DFT results

PET-OMat-S (machine-learned potential) gives Cd5HgTe6 [P3m1] an elastic tensor component C$_{44}$ of 10.95 GPa, a VRH Poisson's ratio of 0.322, a longitudinal wave velocity of the polycrystalline aggregate of 2.909 km/s, a transverse sound velocity v$_t$ of the polycrystalline aggregate of 1.489 km/s and a Debye temperature from elastic constants of 149.8 K. DFT-PBE predicts that GeSn$_5$N$_8$ [Pm] has a ΔE$_f$ of 0.30 eV/atom. MACE-MPA-0 (machine-learned potential) gives FeCoNi2 [Pmma] (remark: without LO-TO splitting) a highest-frequency Γ mode without LO–TO splitting of 256 cm-1. SevenNet-0 (machine-learned potential) gives NbZr$_2$Hf$_2$N$_5$ [R3m] ((0001) in-plane biaxial strain of -4.5%) a cell volume per atom of 11.4 Å³/atom. PET-OMAD-S (machine-learned potential) gives Si$_2$CGe [P$\bar{4}$m2] ((001) in-plane biaxial strain of -2%) a strain energy of 6.636 meV/atom and an average in-plane stress (tensile positive) of -3.528 GPa. PBE+D3(BJ) gives Mo2SSe3 [P3m1] (+1.5% biaxial strain in the (0001) plane) (remark: doubtful) a static k value of 14.6. DFT-PBE gives CoRh [P$\bar{6}$m2] a DOS within ~0.2 eV of E$_F$ of 1.174 states/eV per atom, an average band velocity magnitude at E$_F$ of 3.458 10⁵ m/s, a DOS spin polarization near E$_F$ of -6.93 % and a maximum atom-resolved spin moment of 1.893 μB. DFT-PBE predicts that B2 AlNi ((111) in-plane biaxial strain of -0.8%) has a min. optical phonon freq. at Γ (imag. as negative) of 291.9 cm-1.